Computed values

EAM (force field) gives FeCo4Ni4 (I4/mmm) a minimum optical phonon frequency ω_min at the Γ point (imaginary modes negative) of 167.8 cm^-1.
PBEsol predicts that Zn substituting for As in Cu3AsS4 (Pmn21) (1 in 4) has an energy of substitution of -0.8 eV.